We ran r2SCAN+rVV10 on the reaction MoO2Cl2 → MoO2Cl* + Cl* at a full inhibitor layer of butanethiol (bound by BuSH + OH* → C4H9S* + H2O; 5.2 per nm²) on a-InGaZnO$_{4}$ with a surface OH coverage of 6.9 per nm² (1.16 nm² supercell) (remark: an unconfirmed saddle; one patch of a glass that a learned potential made; the slab has a lower form) and found that its Mo–O distance of the forming or breaking bond in the activated complex is 2.05 Å, its Cl–Zn distance of the forming or breaking bond in the activated complex is 2.65 Å, its Mo–Cl distance of the forming or breaking bond in the activated complex is 2.50 Å and its O–Zn distance of the forming or breaking bond in the activated complex is 1.91 Å.
We ran r2SCAN+rVV10 on the reaction [C5H7O2]* + MoOF4 → F* + [C5H7O2]MoOF3 at a full inhibitor layer of acetylacetone (enol) (bound by Hacac + NH2* → C5H7O2* + NH3; 3.4 per nm²) on a-Si$_{3}$N$_{4}$ with 4.3 NH$_{2}$/nm² and 4.3 NH/nm² (1.16 nm² supercell) (remark: one patch of a glass that a learned potential made; the slab has a lower form) and found that its Mo–O distance of the forming or breaking bond in the activated complex is 2.21 Å, its F–Si distance of the forming or breaking bond in the activated complex is 2.36 Å, its Mo–F distance of the forming or breaking bond in the activated complex is 1.97 Å and its O–Si distance of the forming or breaking bond in the activated complex is 1.97 Å.
When the reaction [C11H19O2]* + MoO2Cl2 → Cl* + [C11H19O2]MoO2Cl* at a full inhibitor layer of 2,2,6,6-tetramethyl-3,5-heptanedione (enol) (bound by Hthd + OH* → C11H19O2* + H2O; 1.8 per nm²), less one molecule per cell, on a-Al$_{2}$O$_{3}$ with a surface OH coverage of 7.2 per nm² (1.11 nm² supercell) is calculated with r2SCAN+rVV10 (remark: one patch of a glass that a learned potential made; the slab has a lower form), the Mo–O distance of the forming or breaking bond in the activated complex is 3.48 Å, the Cl–Al distance of the forming or breaking bond in the activated complex is 3.48 Å and the Mo–Cl distance of the forming or breaking bond in the activated complex is 2.25 Å.
When the reaction MoOF4 → MoF4* + O* at a full inhibitor layer of bis(dimethylamino)dimethylsilane (bound by SiMe2(NMe2)2 → SiC4H12N* + C2H6N*; 1.3 per nm²), less one molecule per cell, on bare W(110) (1.48 nm² cell) is calculated with r2SCAN+rVV10, the Mo–O distance of the forming or breaking bond in the activated complex is 2.38 Å and the O–W distance of the forming or breaking bond in the activated complex is 2.06 Å.
We ran r2SCAN+rVV10 on the reaction [C5H7O2]* + Mo(NtBu)2(NMe2)2 → NMe2* + [C5H7O2]Mo(NtBu)2(NMe2)* (Mo(NtBu)2(NMe2)2 = bis(tert-butylimido)bis(dimethylamido)molybdenum) at a full inhibitor layer of acetylacetone (enol) (bound by Hacac → C5H7O2* + ½ H2; 3.4 per nm²), less one molecule per cell, on TiN (100), bare (1.78 nm² supercell) (remark: an unconfirmed saddle) and found that its Mo–O distance of the forming or breaking bond in the activated complex is 2.12 Å, its N–Ti distance of the forming or breaking bond in the activated complex is 2.18 Å and its Mo–N distance of the forming or breaking bond in the activated complex is 2.87 Å.
When the reaction [C2H5O]* + MoOCl4 → Cl* + [C2H5O]MoOCl3 at a full inhibitor layer of ethanol (bound by EtOH + OH* → C2H5O* + H2O; 3.4 per nm²), less one molecule per cell, on a-SiO$_{2}$ with a surface OH coverage of 4.1 per nm² (1.45 nm² supercell) is calculated with r2SCAN+rVV10 (remark: one patch of a glass that a learned potential made; the slab has a lower form), the Mo–O distance of the forming or breaking bond in the activated complex is 2.11 Å, the Cl–Si distance of the forming or breaking bond in the activated complex is 2.59 Å, the Mo–Cl distance of the forming or breaking bond in the activated complex is 2.50 Å and the O–Si distance of the forming or breaking bond in the activated complex is 1.79 Å.
When the reaction MoOF4 → MoF4* + O* at a full inhibitor layer of butanethiol (bound by BuSH → C4H9S* + ½ H2; 5.9 per nm²), less one molecule per cell, on Mo(110) (clean surface) (1.54 nm² supercell) is calculated with r2SCAN+rVV10 (remark: the inhibitors move aside, over an unknown barrier), the shorter of the two Mo-O distances involved in the reaction at the transition state is 2.09 Å and the d$_{long}$(Mo-O) of the reacting pairs at the TS is 2.51 Å.
When the reaction MoO2Cl2 → MoO2Cl* + Cl* at a full inhibitor layer of (dimethylamino)trimethylsilane (bound by SiMe3(NMe2) + H* → SiC3H9* + C2H7N; 2.5 per nm²) on amorphous HfO2 with 6.7 OH per nm² (1.19 nm² cell) is calculated with r2SCAN+rVV10 (remark: one patch of a glass that a learned potential made), the Mo–O distance of the forming or breaking bond in the activated complex is 3.10 Å, the Cl–Hf distance of the forming or breaking bond in the activated complex is 3.40 Å, the Mo–Cl distance of the forming or breaking bond in the activated complex is 2.27 Å and the O–Hf distance of the forming or breaking bond in the activated complex is 2.09 Å.